First-principles data

At the DFT-r2SCAN level, In3O2Sr7 in I4/mmm shows a bulk modulus B of 34 GPa.

At the DFT-HSE06 level, I4Sr in C2/m shows a calculated lowest direct bandgap of 2.54 eV and a calculated energy gap including spin-orbit interaction of 2.30 eV.

At the r²SCAN+U level, Ag2MnO7V2 in P-42_1m shows a volume of 15.2 A^3/atom.

At the DFT-r2SCAN level, the Ag6Au7 (10-14) surface in R-3m shows a surface formation energy of 0.84 J/m^2.

According to DFT-HSE06, InMg2O6Sb in R3 has a calculated lowest direct bandgap of 4.27 eV, a calculated energy gap including spin-orbit interaction of 4.15 eV, a density ρ of 5.67 g cm⁻³ and a ΔE vs. competing phases of -3 meV/atom. When InMg2O6Sb (rhombohedral Mg3TeO6 type, R-3) is measured, the density is 5.43 g/cm³ (X-ray density).

According to DFT-HSE06, Ca3Ga2P4 in C2/c has a calculated lowest direct bandgap of 1.76 eV.

According to DFT-r2SCAN, LiMgAlH6 in P321 has a volume of 8.8 A^3/atom.

According to DFT-r2SCAN, Na2Pd2Sb in C2/c has a volume of 22.1 A^3/atom.

According to r²SCANh, Bi3NdO6 in R3 has a volume of 16.3 A^3/atom.

At the r²SCAN with independent particles and HSE06's gap level, CsSb2S4 in P-1 shows a polarization anisotropy of the absorption onset of 0.25 eV, a high-frequency dielectric constant ε∞ in the independent-particle approximation of 7.83, a theoretical maximum solar cell efficiency for a film 500 nm thick of 11.8 % and an α(589 nm) of 0.00 per μm.

According to r²SCAN+rVV10, Ba2ClInO3 in P4/nmm has a density ρ of 5.90 g cm⁻³, a ΔE vs. competing phases of -32 meV/atom and a crystal binding energy relative to isolated atoms of 5.09 eV per atom.

According to Boltzmann equation in the hybrid HSE06, α-diboron trioxide in P3_121 (temperature: 300) has an average κL at 300 K (HSE06, BTE) of 6.94 W m⁻¹ K⁻¹, a lattice thermal conductivity along the least conductive direction at 300 K (BTE, HSE06) of 3.55 W m⁻¹ K⁻¹, a κL anisotropy (max/min) at 300 K from the HSE06 phonon BTE of 2.43, an avg. phonon linewidth/frequency (300 K, BTE, HSE06) of 1.52 % and a κC/(κP + κC) at 300 K (phonon BTE, HSE06) of 5.77 %. In experiments on B2O3 (amorphous), the thermal conductivity is 0.52 W/(m K) (298 K, hot-wire).